First-principles data

r2SCAN+rVV10 gives the point defect Au_Rh in rhombohedral Al3Mg2Rh (space group R-3m) (1 out of 4) (remark: doubtful) an energy of substitution of 1.4 eV.
rMS-RPBEl predicts that a neutral Hf vacancy in HfPtNi4 (space group F-43m) (24-atom cell) (remark: doubtful) has a D(E) averaged from about 0.4 eV below to about 0.4 eV above EF of 1.272 states/eV per atom.
vdW-DF predicts that a sheet of Co2NiTe6 (space group P-31m) (1 layer) (remark: doubtful: the k-mesh, or the interpolation on it, may be too coarse) has a D(E) averaged from about 0.2 eV below to about 0.2 eV above EF of 0.453 states/eV per atom.
PET-OMAD-S (machine-learned potential) predicts that the (110) face of orthorhombic AsBa2BiCd (space group Cmc2_1) (13.7 Å slab) has a γ_surf of 0.6 J/m².